First-principles data

- WO3 with an amorphous structure, reaction W-O + H2 → W-H + H-O of one molecule with one W-O bond, in the activated complex for reaction at W in 6-fold O coordination, cleaving a typical 1.83 Å bond to O that links 2 W at an angle of 112°: r2SCAN+rVV10 (remark: a learned potential made the glass; its cells are open ones, with large voids; reducing the cations instead may be far more favourable; the attacked bond doesn't fully break) net charge on the attacked W by Bader partitioning 2.89 e, Bader charge q(O) of the leaving atom -1.15 e, Bader charge q of the attacking H from the incoming molecule -0.28 e, Bader effective charge of the H atom that undergoes transfer 0.43 e